First-principles data

Formula; Case; Theory; Remark; Highest occupied level relative to that of the polar Pca2_1 film, aligned at the anions [eV]; Conduction band edge relative to that of the polar Pca21 film, with levels aligned at the anions [eV]
polar Pca2₁ orthorhombic ZrO2; epitaxially strained to the (111) plane of the polar phase at 0% biaxial strain, in its own lowest-energy orientation; HSE06 on r2SCAN+rVV10 geometries; not checked against measurements; 0.00; 0.00
antipolar orthorhombic Pbca ZrO2 with a gadolinium cation fraction of 6.25% and a compensating oxygen-vacancy concentration of 1.56% of O sites; in-plane lattice fixed to the polar phase's (001) plane at +1% biaxial strain, most stable orientation of this phase, one Zr30Gd2O63 special quasirandom structure; HSE06 on r2SCAN+rVV10 geometries; "not checked against measurements; 4f levels left out"; -0.11; -0.16
Ba-doped m-HfO2 (P21/c), 3.12 cat% Ba, with 1.56% compensating O vacancies; in-plane lattice fixed to the polar phase's (001) plane at +3% biaxial strain, most stable orientation of this phase, one Hf31BaO63 special quasirandom structure; HSE06 on r2SCAN+rVV10 geometries; not checked against measurements; -0.03; 0.34
m-HfO2 (P21/c); epitaxially strained to the (011) plane of the polar phase at +1% biaxial strain, in its own lowest-energy orientation; HSE06 on r2SCAN+rVV10 geometries; not checked against measurements; -0.08; -0.41